First-principles data

With r2SCAN, we obtain for Ru substituting for Rh (4-fold site) in Sr2Rh3AgSb4 (P-4m2) (16.7% Ru) a unit-cell parameter a of 4.638 Å, a c-axis lattice parameter of 10.66 Å, a mean distance between the dopant and its 4 nearest neighbours of 2.723 Å and a relative change in volume per atom of 0.064 %.